Calculated properties

r2SCAN+rVV10 gives the reaction PH3(g) + H* → PH2* + H2(g) (exchange with a surface group; the two bonds swap partners) at a surface Ge atom next to Ge on H/Si(001)-(2×1) (2.36 nm² cell) a difference in zero-point energy between the transition state and the adsorbed state of -0.09 eV, a ZPE contribution to the saddle-point energy relative to the separated reactants of -0.04 eV, a zero-point correction to E_ads before reaction of 0.05 eV and a ZPE contribution to the overall reaction energy, with reactants and products both at infinite separation of -0.10 eV.
r2SCAN meta-GGA gives interstitial F at the asymmetric 52.2° grain boundary (3 -4 0)/(2 -11 10) (Σ75) in fcc Cu (site ranked 57 of 62 from the most stable by a learned potential, 1.04 solute atoms per nm²) (remark: not checked against measurements; it moved off that site as it relaxed) a solute segregation energy with respect to the most stable solute site in bulk Cu (negative for attraction) of -1.08 eV.
CCSD(T)//ωB97X-D3(BJ) gives the gas-phase dissociation MnCl(CO)2 → Mn(CO)2 + Cl (remark: not checked against measurements; spin-contaminated) a dissociation energy at 0 K of 4.27 eV.
transition-state theory on r2SCAN+rVV10 gives the reaction O-[C3H9Si]* + MoO2Cl2 → O-MoOCl2(O[C3H9Si])* at a full inhibitor layer of (dimethylamino)trimethylsilane (bound by SiMe3(NMe2) + H* → SiC3H9* + C2H7N; 2.5 per nm²) on amorphous HfO2 with 6.7 OH per nm² (1.19 nm² cell, gas at 10 Pa) (remark: not checked against measurements; an unconfirmed saddle; one patch of a glass that a learned potential made; with estimated vibrations) a log₁₀ of the Arrhenius prefactor for the surface reaction starting from the adsorbed state, in s⁻¹, at 400 °C of 13.2 and a base-10 logarithm of the unimolecular rate constant from the adsorbed state in s⁻¹ at 400 °C of 1.9.